Calculated properties

## shorted metal-ferroelectric-metal structure of Pca2_1 Hf0.5Zr0.5O2(001) with Ta-terminated TaN(111) as top and bottom electrodes, 8 cation planes thick, ordered alloy, rock-salt TaN strained to fit the film, abrupt single-domain model, polarization counted from cubic fluorite, with 1/2 H added for each outermost cation at its top interface, polarized away from the top interface, at the interface that the polarization points toward
r2SCAN+rVV10 results
remark: not checked against measurements
N_contacts/A for O(film)–Ta(electrode): 10.1 per nm²
minimum O(film)–Ta(electrode) interatomic distance d_min: 2.00 Å
average O–Ta contact length (O in the film, Ta in the electrode): 2.13 Å
N_contacts/A for Zr(film)–Ta(electrode): 15.1 per nm²
minimum Zr(film)–Ta(electrode) interatomic distance d_min: 2.89 Å
average Zr–Ta contact length (Zr in the film, Ta in the electrode): 3.31 Å

## a shorted capacitor of monoclinic (P21/c) ZrO2 (001) between Ta-ended TaN(111) electrodes, 8 cation planes thick, clamped to the polar phase's lattice, twofold axis a along the polar phase's long axis, rock-salt TaN strained to fit the film, abrupt single-domain model, at the narrower of its two interfaces
r2SCAN+rVV10 results
remark: not checked against measurements; the film reconstructed here
N_contacts/A for O(film)–Ta(electrode): 18.8 per nm²
minimum O(film)–Ta(electrode) interatomic distance d_min: 2.06 Å
average O–Ta contact length (O in the film, Ta in the electrode): 2.21 Å
N_contacts/A for Zr(film)–Ta(electrode): 28.8 per nm²
minimum Zr(film)–Ta(electrode) interatomic distance d_min: 2.81 Å
average Zr–Ta contact length (Zr in the film, Ta in the electrode): 3.35 Å